Calculated properties

Crystal; Symmetry; System; Method; Remark; Result
β-Si3N4; P63/m; C on Si's site next to Ge on Si's site, charge +1, spin 1/2, about C1 symmetry, nucleus: N with 3 Si at 1.74 to 1.75 Å, 2.79 Å from the atom with the most spin; r2SCAN on HSE06 geometries; in a test radical the isotropic part was over 25% off the all-electron value; "isotropic ¹⁴N hyperfine coupling a 7.59 MHz; axial ¹⁴N hyperfine coupling b (A∥ = a + 2b) 4.13 MHz"
BN; F-43m; C on B's site next to C on B's site, charge -1, spin 1/2, about C1 symmetry, nucleus: N with 3 B at 1.47 to 1.49 Å, 1.95 Å from the atom with the most spin; DD-PBE0 on HSE06 geometries; this charge is never the stable one; "isotropic ¹⁴N hyperfine coupling a 80.2 MHz; axial ¹⁴N hyperfine coupling b (A∥ = a + 2b) 15.4 MHz; quadrupole coupling eQVzz/h of ¹⁴N -1.61 MHz; net spin on the atom (in its Voronoi cell) 0.265 electrons"
Si2N2O; Cmc21; pair made of a fluorine atom occupying an oxygen lattice site and a nitrogen antisite on the oxygen site (F_O–N_O), charge +1, spin 1/2, about Cs symmetry, nucleus: N with 3 Si at 1.72 to 1.73 Å, 2.76 Å from the atom with the most spin, mean of 2 alike; HSE06; -; "isotropic ¹⁴N hyperfine coupling a 2.06 MHz; axial ¹⁴N hyperfine coupling b (A∥ = a + 2b) 1.94 MHz; quadrupole coupling eQVzz/h of ¹⁴N -2.07 MHz; field-gradient asymmetry η 0.08; net spin on the atom (in its Voronoi cell) 0.031 electrons; net s spin on the atom (in its PAW sphere) 0.001 electrons"
AlN; -; pair made of a boron atom occupying an aluminum lattice site and a carbon atom occupying a nitrogen lattice site (B_Al–C_N), charge 0, spin 1/2, about C1 symmetry, nucleus: N with 4 Al at 1.89 to 1.91 Å, 3.03 Å from the atom with the most spin; DD-PBE0 on HSE06 geometries; -; "isotropic ¹⁴N hyperfine coupling a 6.81 MHz; axial ¹⁴N hyperfine coupling b (A∥ = a + 2b) 2.77 MHz; quadrupole coupling eQVzz/h of ¹⁴N 0.36 MHz; net spin on the atom (in its Voronoi cell) 0.050 electrons"